Calculations on Al1 Te6 Y3 [Cmc2<sub>1</sub>, orthorhombic] with r2SCAN+rVV10 yield a mean atoms-in-molecules (AIM) charge on Y of 1.85 e, a mean atoms-in-molecules (AIM) charge on Al of 1.99 e and a mean atoms-in-molecules (AIM) charge on Te of -1.26 e. With r2SCAN, we obtain for Nb3 Ta8 [C2/m, monoclinic] a nearest-neighbour Ta–Nb distance of 2.82 Å. Calculations on La2 O9 Se3 [P-1, triclinic] with r2SCAN + SOC yield a VB spin splitting of 0.00 meV, an α (VB spin splitting) of 0.00 eV Å, a conduction-electron spin splitting of 0.00 meV and a conduction-band spin-splitting constant α of 0.00 eV Å. With HSE06, we obtain for BaAg2SiSe2S2 [Fmm2] a calculated energy gap of 1.6 eV. Calculations on In3 La2 Zn1 [Cm, monoclinic] with r2SCAN yield a magnetization M of 0.2 μB per atom. Calculations on Mg6 Sr2 Zn3 [P-62m, hexagonal] with r2SCAN yield an unscreened Drude plasma energy of 4.77 eV, a smallest principal Drude plasma energy ħω_p of 4.08 eV, an energy of the lowest plasmon mode of 9.93 eV, a −ε<sub>1</sub>/ε<sub>2</sub> at 633 nm of 2.4, an opaque-surface solar absorptance α<sub>sol</sub> of 21 % and a luminous transmittance of a 10 nm thick film of 45 %. Calculations on C<sub>4</sub>H<sub>3</sub>KN<sub>2</sub>O<sub>2</sub>S [P2/c, monoclinic] with r2SCAN+rVV10 yield a dE_g/dP of -65.1 meV/GPa, a calculated band gap volume deformation potential of 1.52 eV, a calculated slope of the minimum direct gap vs. ln(V/V<sub>0</sub>) of 1.52 eV and a modulus of hydrostatic compression of 23.3 GPa. Calculations on Y2Pd3CuAl4 [P-4m2] with r2SCAN yield a plasma frequency of 5.23 eV, a root mean square (RMS) electron velocity on the Fermi surface of 5.50 ×10⁵ m/s, a ρ<sub>0</sub> × λ of 10.6 ×10⁻¹⁶ Ω m², a minimum plasma frequency of 4.40 eV, a largest intraband plasma frequency of 5.60 eV and a ρλ product along the best axis of 9.07 ×10⁻¹⁶ Ω m². With r2SCAN, we obtain for F1 Ni1 Sb1 [Pmmn, orthorhombic] a CIE 1976 lightness of 75, a CIELAB a* of -1, a b* coordinate in CIELAB colour space of 1 and a CIELAB chroma C* of 1. With r2SCAN+rVV10, we obtain for F2 Fe1 N2 [C2/m, monoclinic] a magnetization M of 0.0 μB per atom. Calculations on Au1 Y1 Zn11 [C2/m, monoclinic] with r2SCAN yield a DOS at E<sub>F</sub> with SOC of 0.25 per eV per atom. Calculations on Ni2 Tc1 U1 [P4/mmm, tetragonal] with r2SCAN yield a DOS at E<sub>F</sub> with SOC of 1.01 per eV per atom. Calculations on B2 Cu1 Ni5 [Immm, orthorhombic] with r2SCAN yield a Ni 3d partial density of states at the Fermi level per eV per Ni atom of 0.42, a Cu 3d partial density of states at the Fermi level per eV per Cu atom of 0.19 and a B 2p partial density of states at the Fermi level per eV per B atom of 0.16. With r2SCAN, we obtain for Ge2 Ir3 Mg2 [R-3m, rhombohedral] a CIE 1976 lightness of 77, a CIELAB a* of -2, a b* coordinate in CIELAB colour space of 0.00 and a CIELAB chroma C* of 2. Calculations on Eu1 O2 Rb1 [R-3m, rhombohedral] with r2SCAN yield a Rb 4p orbital occupancy per atom of 5.9, an occupied Rb 4p band center relative to the valence band maximum of -11.22 eV, a Eu 5d orbital occupancy per atom of 1.2, an occupied Eu 5d band center relative to the valence band maximum of -2.70 eV, a Eu 4f orbital occupancy per atom of 6.2 and an occupied Eu 4f band center relative to the valence band maximum of -1.19 eV. Calculations on In4 Mg1 Sn1 [P-6m2, hexagonal] with r2SCAN yield a CIE 1976 lightness of 96, a CIELAB a* of 0.00, a b* coordinate in CIELAB colour space of 0.00 and a CIELAB chroma C* of 0.00. With r2SCAN+rVV10, we obtain for Ce1 Rb2 Se6 U2 [C2/m, monoclinic] a conduction-band effective mass of 1.70 m₀. With r2SCAN, we obtain for A-site-ordered spinel CuGaCr<sub>4</sub>S<sub>8</sub> an absolute value of eQV_zz/h at the gallium nucleus of 0.860 MHz, a highest pure quadrupole resonance frequency of gallium of 0.430 MHz, an electric field gradient V<sub>zz</sub> at Cr of -0.46 ×10²¹ V/m², an asymmetry parameter η of the Cr EFG tensor of 0.30, an absolute value of eQV_zz/h at the chromium nucleus of 1.66 MHz and a highest pure quadrupole resonance frequency of chromium of 0.843 MHz. With r2SCAN+rVV10, we obtain for W3Te2Se4 [P3m1] a cell volume per atom of 23 Å³/atom. Calculations on La4Mn5Si4O22 [C2/m] with r2SCAN+U yield an elastic constant C<sub>46</sub> of -4.4 GPa. With r2SCAN+rVV10, we obtain for Ba2 Ca1 Te2 [P4/mbm, tetragonal] a (ρλ)_max (worst transport axis) of 408 ×10⁻¹⁶ Ω m². With r2SCAN+U+rVV10 shifted to the HSE06 gap, we obtain for Cl9 Mn2 Rb3 Sn1 [P-3m1, trigonal] a refractive index perpendicular to the c axis at 589 nm of 1.89 and an index of refraction for c-polarized light (589 nm) of 1.90. Calculations on Ga2 Te5 [I4/m, tetragonal] with r2SCAN+rVV10 yield an average volume of gallium atoms by Bader partitioning of 16.7 Å3 and an average volume of tellurium atoms by Bader partitioning of 37.3 Å3. Calculations on Fr2HgTe2 [C2/m] with r2SCAN+rVV10 yield a mean atoms-in-molecules (AIM) charge on Fr of 0.77 e, a mean atoms-in-molecules (AIM) charge on Hg of 0.00 e and a mean atoms-in-molecules (AIM) charge on Te of -0.77 e.